DFT results

Compound; Symmetry; Case; Theory; Result; expt.
KDyS2; R-3m; -; vdW-DF3-opt2; "ρ_calc 4.38 g/cm3; decomposition energy (negative if stable) -179 meV/atom"; -
HgFe₂Se₄; Fd3̄m, No. 227; -; r²SCAN+rVV10; "ρ_calc 6.53 g/cm3; energy of cohesion 3.30 eV/atom; density of states at the Fermi level 0.10 per eV per atom"; -
RbCr₃O₈; C2/m, No. 12; -; r2SCAN; "ρ_calc 3.28 g/cm3; decomposition energy (negative if stable) -39 meV/atom; energy of cohesion 4.89 eV/atom"; -
LiFe₅O₈ (lithium ferrite); P1, No. 1; -; r2SCAN; "ρ_calc 3.72 g/cm3; decomposition energy (negative if stable) 123 meV/atom; energy of cohesion 5.05 eV/atom"; LiFe5O8 (inverse spinel, P4332): density = 4.752 g/cm³
Cs2NiReO6; P-1; -; r²SCAN+U; "ρ_calc 4.81 g/cm3; decomposition energy (negative if stable) 83 meV/atom"; -
CsAgHgS2; I-4m2; -; r2SCAN; "ρ_calc 6.23 g/cm3; decomposition energy (negative if stable) 62 meV/atom; energy of cohesion 2.58 eV/atom"; -
LuCo5Pd4; I4/mmm; -; r2SCAN; "ρ_calc 10.88 g/cm3; decomposition energy (negative if stable) 32 meV/atom; energy of cohesion 4.78 eV/atom; density of states at the Fermi level 0.60 per eV per atom"; -
Y₁₂Co₃Ni₄; R3, No. 146; -; r2SCAN; "ρ_calc 5.48 g/cm3; decomposition energy (negative if stable) 85 meV/atom; energy of cohesion 4.45 eV/atom; density of states at the Fermi level 0.88 per eV per atom"; -
LiZnAs (lithium zinc arsenide); P4/nmm, No. 129; -; r²SCAN+rVV10; "ρ_calc 4.75 g/cm3; energy of cohesion 2.66 eV/atom"; LiZnAs (zincblende, F-43m): density = 4.58 g/cm³
RaSi₇P₁₀; P1, No. 1; no spin; r2SCAN; "ρ_calc 3.23 g/cm3; energy of cohesion 4.14 eV/atom"; -
RbC₈I; Imm2, No. 44; -; rev-vdW-DF2; "ρ_calc 3.11 g/cm3; decomposition energy (negative if stable) 56 meV/atom; density of states at the Fermi level 0.00 per eV per atom"; -
Dion–Jacobson layered perovskite CsLaTa₂O₇; -; -; r2SCAN; "ρ_calc 7.15 g/cm3; decomposition energy (negative if stable) -3 meV/atom; energy of cohesion 6.89 eV/atom"; -